Calculated properties

DFT-HSE06 run on KCN [#166] finished: E_f = -0.24 eV per atom; vs experiment: KCN (Fm-3m): formation enthalpy -113 kJ/mol (298 K)
DFT-r2SCAN run on Mg5S3Cl4 [#12], spin-unpolarized finished: E_f = -1.89 eV per atom
DFT-r2SCAN run on CsInH4 [I-42m] finished: calculated density = 2.81 g/cm^3, decomposition energy (negative if stable) = 46 meV per atom, cohesive energy Ec = 2.20 eV per atom
r²SCANh run on ZnLa2N2I2 [#119] finished: mean atomic volume = 25.0 Å³/atom